Computed values

O adatom on Ir(211) precovered with 7.3 CO per nm², 1.09 nm² cell | optB88-vdW//rev-vdW-DF2 (remark: the same calculation in rev-vdW-DF2 missed its lab check on clean surfaces; the layer rearranges into a higher form than its reference, and a lower one may exist; the layer has a lower arrangement that the search missed) | formation energy (against H2O(g) and H2(g)) 0.15 eV | change in adsorption energy from the clean surface (positive if weaker) 0.41 eV